According to DFT (r2SCAN), Bi substituting for Ca in cotunnite-type CaH2 (Pnma) (1 in 8) (remark: doubtful: it includes the strain energy of another functional's geometry) has a substitution energy of 5.1 eV.
At the MS2 level, Y substituting for Sr in cubic SrTiO3 (Pm-3m) (1 in 8) (remark: doubtful: it includes the strain energy of another functional's geometry) shows a substitution energy of 0.0 eV.
According to DFT (LDA), the (100) surface of BiPO4 (Cmcm) (10.5 Å film) has an ionization energy of 7.7 eV.
According to DFT (PBE), a neutral As vacancy (site 4 of 6) in ordered Ga0.5Al0.5As (P3m1, #156) (pure-element reservoirs, 48-atom supercell) (remark: doubtful: it includes the strain energy of another functional's geometry) has a defect formation energy of 3.4 eV.
When Au (fcc, Fm-3m) is measured, the mean surface energy is 1.4 J/m² (solid surface tension). At the RPBE level, the (100) face of gold (Au) (I4/mmm, #139) (5.1 Å slab) (remark: doubtful: it includes the strain energy of another functional's geometry) shows a surface energy of 0.6 J/m2.
At the PBE+D3(BJ) level, a freestanding sheet of SnCuO2 (P4mm, #99) (thickness 1 layer) shows a work function of 5.1 eV.
At the HSE06@PBE level, the (11-20) face of wurtzite boron nitride (5.1 Å slab) shows an ionization energy of 7.5 eV.
According to revPBE+D3(BJ), a freestanding sheet of SrH4O3 (Pmc21, #26) (2L) (remark: doubtful) has a hole mass (harmonic mean over directions) of 3.713 m_e.
According to WC, TaNiSi (F-43m) (remark: doubtful: it includes the strain energy of another functional's geometry) has an energy of formation of -0.4 eV/atom.
At the DFT (LDA) level, the (10-10) face of SrCu4As2 (R-3m, #166) (6.1 Å slab) (remark: doubtful: it includes the strain energy of another functional's geometry) shows a surface energy of 1.4 J/m2.
At the DFT (LDA) level, neutral antisite Si on the Sn sublattice in ordered Sn0.2Si0.8C (R3m, #160) (calculated in a cell of 40 atoms) shows a mean outward shift of the defect site's first shell of neighbours of -0.185 Å and a largest shift of a host atom of 0.227 Å.
According to PW91, Ge at the P position in BaZrP2O8 (P-3m1, #164) (substituted fraction x = 1/6) (remark: doubtful: it includes the strain energy of another functional's geometry) has a substitution energy of 5.1 eV.
According to PET-OMat-S (machine-learned potential), Zr2NiPtGe2 (P-4m2, #115) has a volume of 18 Å³/atom.
At the DFT (PBEsol) level, the (100) face of Al3PAs2 (I-4m2, #119) (9.9 Å slab) shows an ionization energy of 5.4 eV.
According to DFT (LDA), Si substituting for Ge in Sc4Co7Ge6 (Im-3m) (8.33% Si) has a lattice constant a of 7.650 Å, a mean distance from the doped site to its 5 nearest neighbours of 2.333 Å and a change in volume per atom of -0.399 %.
According to DFT (PBE), CaMgS2 (R-3m, #166) has a lattice constant a of 3.872 Å, a lattice constant c of 18.94 Å, a density of 2.603 g/cm³, a mean distance to the nearest neighbour of 2.700 Å and a shortest distance between two atoms of 2.662 Å.
According to HSE06+D3(BJ), Al substituting for Ge (site 1 of 2) in SnZrGe2Si2N8 (Pm) (1 in 6) has a largest spin moment on one atom of 0.329 μB.
As measured, CdTe (cubic, F-43m) has an electron affinity of 4.28 eV. At the DFT (PBEsol) level, the (10-10) face of cinnabar-type cadmium telluride (5.2 Å slab) shows an electron affinity of 4.7 eV.
At the DFT (LDA) level, a freestanding sheet of Hg2PBr (R3m, #160) (thickness 1 layer) (remark: doubtful) shows a work function of 5.2 eV.
At the r²SCAN+D4 level, Ag substituting for Zn (site 2 of 2) in SrCaZn4P4 (P-1) (1 in 12) shows a calculated widest gap near the Fermi level of 1.032 eV and a calculated gap between filled and empty levels of 0.000 eV.
According to PBE+D3(BJ), a freestanding sheet of GeAsSe (Pnna, #52) (2L) has an ionization energy of 5.6 eV.
According to DFT (PBE), B at the Si position in β-NaFeO2-type magnesium silicon nitride (doped with 12.5% boron) has a lattice constant a of 5.281 Å, a lattice constant b of 6.468 Å, a lattice constant c of 4.987 Å, a mean distance from the doped site to its 4 nearest neighbours of 1.619 Å and a change in volume per atom of -1.986 %.
At the DFT (PBE) level, the (11-20) surface of NiAs-type CrTe (P63/mmc) (6.2 Å film) shows a surface energy of 0.5 J/m2.
According to HSE06@PBE, matlockite-type SrFCl (P4/nmm) has a calculated band gap of 7.3 eV.